Simulation summary

1. clean ruthenium (0001) surface, (1-ethyl-1,4-cyclohexadiene)(ethylbenzene)ruthenium adsorbed on a full inhibitor layer of butylphosphonic acid (bound by BuPO3H2 → PC4H10O3* + ½ H2; 5.7 per nm²), in-plane cell area 1.57 nm²: r²SCAN+rVV10 (remark: crowded by its periodic images; the reference layer relaxed to a lower form) nearest molecule-to-inhibitor H-H distance 2.05 Å, elevation of the precursor's Ru above the highest non-hydrogen atom of the undisturbed layer 2.6 Å, net Bader charge of the adsorbed molecule 0.01 e